Computed values

[optB88-vdW] CaGa2H2 (space group P-3m1, No. 164) (remark: doubtful: it includes the strain energy of another functional's geometry): heat of formation = -0.40 eV per atom
[DFT (PBE)] TiTa (space group Cmmm, No. 65), +3% biaxial strain in the (001) plane, other dimensions held: DOS within ~0.2 eV of EF = 1.855 states/eV per atom, ⟨vF⟩ = 3.394 10⁵ m/s
[DFT (PBE)] Pb2Si3C2Ge3 (space group R3m, No. 160): DOS within ~0.2 eV of EF = 0.210 states/eV per atom
[PBE+U] Ag2FeF4 (space group P4122, No. 91): largest single-site spin moment (m_max) = 3.780 μB